With r2SCAN, we obtain for a neutral vacant calcium site in PtIrCaSi2 in P4/nmm, no. 129 (30-atom cell, chemical potentials of the pure elements) an E_form of 3.70 eV.
With SevenNet-l3i5+D3(BJ) (machine-learned potential), we obtain for neutral antisite germanium on the phosphorus sublattice in NaGeP in P3m1, no. 156 (72-atom cell, chemical potentials of the pure elements) an E_form of 0.64 eV.
With r2SCAN, we obtain for neutral antisite magnesium on the calcium sublattice in CaMg2PBi in P3m1, no. 156 (45-atom cell, chemical potentials of the pure elements) an E_form of 2.05 eV.
With HSE06, we obtain for a neutral vacant vanadium site in GaMnV in I4mm, no. 107 (27-atom cell, chemical potentials of the pure elements) (remark: doubtful: it includes the strain energy of another functional's geometry) an E_form of 1.76 eV.